At the LDA level, the wurtzite CdTe (10-10) surface (7.9 Å thick) (remark: doubtful: it includes the strain energy of another functional's geometry) shows a surface energy of 0.30 J/m².
According to PBEsol+U, the 1T-Li2MnO2 (0001) surface (5.2 Å thick) has an ionization potential of 2.52 eV.
According to r²SCAN+rVV10, NbS2 (R-3m) has a density of states within about 0.2 eV of the Fermi level of 0.539 states/eV per atom and a mean Fermi velocity of 4.823 10⁵ m/s.
At the RPBE+D3 level, the ordered Ca0.5Sr0.5F2 (11-20) surface (R-3m) (5.9 Å thick) shows an electron affinity of 1.06 eV.
According to PBEsol, the NbC (110) surface (F-43m) (8.5 Å thick) has a density of states within about 0.2 eV of the Fermi level of 0.435 states/eV per atom.
At the LDA level, the NbW (001) surface (P21/m) (21.2 Å thick) (remark: doubtful: it includes the strain energy of another functional's geometry) shows a surface energy of 3.29 J/m².
According to PBE+D3(BJ), the Al3P2As (100) surface (Imm2) (3.9 Å thick) has a computed smallest direct gap of 2.364 eV.
At the PBEsol level, the (101) surface of Gd2O2Se (I4/mmm) (3.6 Å film) shows a surface energy of 0.72 J/m².
According to PET-OMat-S+D3(BJ) (machine-learned potential), In6Se5S (Cm) has a bulk modulus of 27 GPa.
At the PBEsol level, a neutral Sc-site vacancy (site 3 of 3) in YSc3InN5 (Cm) (30 atoms per supercell) (remark: doubtful) shows a net spin moment of the cell of 0.246 μB and a largest spin moment on one atom of 0.028 μB.
At the r²SCAN level, a neutral O-site vacancy (site 2 of 4) in LaScSi2O7 (C2) (33 atoms per supercell) shows a mean outward shift of the defect site's first shell of neighbours of -0.233 Å and a largest shift of a host atom of 0.265 Å.
At the LDA level, the (111) surface of Ir2P (Fm-3m) (19.4 Å film) (remark: doubtful: it includes the strain energy of another functional's geometry) shows a surface energy of 2.34 J/m².